DFT results

| Compound | Case | Method | Remark | Core-level Mo 3d5/2 binding energy (from the Fermi level, calibrated to one measured line) [eV] | Core-level Mo 3d5/2 binding-energy shift (relative to the substrate's own line) [eV] |
|---|---|---|---|---|---|
| Mo(110) with one threefold-site O atom per two top-layer Mo atoms (2×1 periodicity) | surface Mo atom (bonded to 2 O and 10 Mo, and to C of the adsorbate; 1.1 Å below the adsorbate-free surface's top heavy atom) beside intact adsorbed RuCpEt(CO)2, surface coverage 0.89 nm⁻² | RPBE ΔSCF on r2SCAN+rVV10 geometries | its lab check passed, but had no case like this | 228.25 | 0.35 |